Within RPBE at r2SCAN's lattice, B on Si's site next to C on Si's site in beta-Si3N4 (P63/m) (charge +1, Cs symmetry) (remark: further local modes may be missing) is found to have a mean C–N distance (defect C to 3 N neighbours) of 1.395 angstrom and a mean B–N distance (defect B to 4 N neighbours) of 1.575 angstrom.